Crystal, Case, Method, Remark, "log10(r_net / s⁻¹) per site at 150 °C, competing reactions neglected", "log10(r_net / s⁻¹) per site at 250 °C, competing reactions neglected", "log10(r_net / s⁻¹) per site at 350 °C, competing reactions neglected"
amorphous Al2O3 with 7.2×10¹⁴ OH/cm², "reaction O-H* + HfCl4 → O-HfCl3* + HCl at a full inhibitor layer of bis(dimethylamino)dimethylsilane (bound by SiMe2(NMe2)2 + H* → SiC4H12N* + C2H7N; 1.8 per nm²), less one molecule per cell,, at a gas pressure of 10 Pa, in a 1.11 nm² simulation cell", transition-state theory on r2SCAN+rVV10, not checked against measurements; one patch of a glass that a learned potential made; the slab has a lower form; with estimated vibrations, 1.2, 3.4, 4.0
bare W(110), "reaction [C4H10O3P]H* + Ru(EtCp)2 → [C4H10O3P]Ru(EtCp)* + EtCpH (Ru(EtCp)2 = bis(ethylcyclopentadienyl)ruthenium) at a full inhibitor layer of butylphosphonic acid (bound by BuPO3H2 → PC4H10O3* + ½ H2; 5.4 per nm²), less one molecule per cell,, 1.48 nm² cell, gas at 10 Pa", transition-state theory on rev-vdW-DF2//r2SCAN+rVV10, "not checked against measurements; from a constrained structure, not a true saddle; the final products' energy is unknown; the reference layer relaxed to a lower form; with estimated vibrations", -63.3, -51.6, -43.6
a-Si3N4 slab terminated by NH2 (4.3 nm⁻²) and NH (4.3 nm⁻²), "reaction N-H* + Ru(EtCp)2 → N-Ru(EtCp)* + EtCpH (Ru(EtCp)2 = bis(ethylcyclopentadienyl)ruthenium) at a full inhibitor layer of butyltrihydroxysilane (bound by Si(nBu)(OH)3 + NH2* → SiC4H11O3* + NH3; 3.4 per nm²), at a gas pressure of 10 Pa, in a 1.16 nm² simulation cell", transition-state theory on rev-vdW-DF2//r2SCAN+rVV10, "not checked against measurements; from a constrained structure, not a true saddle; its edge-sharing tetrahedra may be unusually reactive; one patch of a glass that a learned potential made; the final products' energy is unknown; the slab has a lower form; with estimated vibrations", -69.2, -56.3, -47.4
amorphous SiO2 with 4.1×10¹⁴ OH/cm², "reaction [C2H3O2]* + Mo(NtBu)2(NMe2)2 → NMe2* + [C2H3O2]Mo(NtBu)2(NMe2) (Mo(NtBu)2(NMe2)2 = bis(tert-butylimido)bis(dimethylamido)molybdenum) at a full inhibitor layer of acetic acid (bound by AcOH + OH* → C2H3O2* + H2O; 3.4 per nm²), less one molecule per cell,, at a gas pressure of 10 Pa, in a 1.45 nm² simulation cell", transition-state theory on ωB97M-V//r2SCAN+rVV10, not checked against measurements; an unconfirmed saddle; one patch of a glass that a learned potential made; the separated products may be too high; the slab has a lower form; with estimated vibrations, -2.0, -2.3, -2.5
amorphous HfO2 with 6.7×10¹⁴ OH/cm², "reaction O-H* + HfI4 → O-HfI3* + HI at a full inhibitor layer of (dimethylamino)trimethylsilane (bound by SiMe3(NMe2) + H* → SiC3H9* + C2H7N; 2.5 per nm²), less one molecule per cell,, at a gas pressure of 10 Pa, in a 1.19 nm² simulation cell", transition-state theory on optB88-vdW//r2SCAN+rVV10, "not checked against measurements; a higher saddle may lie on the way; a lower path may exist; from a constrained structure, not a true saddle; one patch of a glass that a learned potential made; the rate leaves out the wait in a deeper state, so may be far too fast; the top may be a constrained point on the way into the layer; with estimated vibrations", 3.9, 3.1, 2.4
"Ru (0001), bare", "reaction Hf(NEtMe)4 → C12H31HfN4* + H* (by C-H scission; Hf(NEtMe)4 = tetrakis(ethylmethylamido)hafnium) at a full inhibitor layer of trimethoxy(propyl)silane (bound by Si(nPr)(OMe)3 → SiC6H15O3* + ½ H2; 1.9 per nm²), at a gas pressure of 10 Pa, in a 1.57 nm² simulation cell", transition-state theory on optB88-vdW//r2SCAN+rVV10, "not checked against measurements; an unconfirmed saddle; assumes that the H is carried off; the inhibitors move aside, over an unknown barrier; with estimated vibrations", -7.9, -7.7, -7.6